- Ta2HfSiC4 [P3m1]: hybrid DFT (HSE06) average volume per atom 13 A^3/atom
- magnesium metastannate [No. 99], on the lattice of MgTiO3: DFT-LDA (remark: doubtful) hole eff. mass (directional harmonic avg.) 1.769 m_0
- SnTa2Se4 [C2/m]: hybrid DFT (HSE06) calculated bandgap energy 0.0 eV
- K2MnCl4Br2 [I4/mmm], -1.2% uniaxial strain along [001]: DFT-LDA electron effective mass m* 0.62 m_0
- Sr3GeO [Pnma], +2.4% uniaxial strain along [010], other dimensions held: PBEsol0 (remark: doubtful: the k-mesh, or the interpolation on it, may be too coarse) calculated bandgap energy 1.4 eV
- InAl4P4Sb [R3m], +2% biaxial strain in the (0001) plane: hybrid DFT (HSE06) electron effective mass m* 0.36 m_0
- W<sub>2</sub>CoAl<sub>3</sub> [No. 166], +1.5% biaxial strain in the (0001) plane: EAM (force field) (remark: doubtful: it relaxed to a cell whose proportions differ from the given one's by over 8%) ΔE vs. the undeformed cell 5.443 meV per atom, avg. in-plane stress (+ = tension) 3.742 GPa
- CaMn<sub>2</sub>NP [No. 63]: hybrid DFT (HSE06) calculated bandgap energy 0.0 eV
- Ga2Si2O7 [C2/m], -1.2% uniaxial strain along [001]: DFT (r2SCAN) average volume per atom 10 A^3/atom
- LuGe3 [Cmcm], on the lattice of TiGe3: hybrid DFT (HSE06) calculated bandgap energy 0.0 eV
- Pb<sub>3</sub>Cl<sub>4</sub>Br<sub>2</sub> [No. 164]: r2SCAN+rVV10 average volume per atom 30 A^3/atom
- MnAl2TiO6 [R3], -0.5% biaxial strain in the (0001) plane: DFT (PBEsol) (remark: not the ground state) average volume per atom 9 A^3/atom